Calculated properties

rev-vdW-DF2 run on W3NbSe3S5 (Pm) (remark: doubtful: the cell and its end members may not have kept one structure) finished: ΔE_mix vs. Pm NbW3Se8 and Pm NbW3S8 = -3.842 meV per atom
WC run on zinc-blende AlP (F-43m), (110) surface, 5.8 Å film finished: valence band maximum below the vacuum level = 5.38 eV
r²SCAN+D3(BJ) run on (100)-oriented Cu3Se2 surface (P-421m), 9.4 Å thin film finished: work function Φ = 5.64 eV
DFT (PBEsol) run on (110)-oriented B1 YN surface, 6.9 Å thin film finished: valence band maximum below the vacuum level = 2.86 eV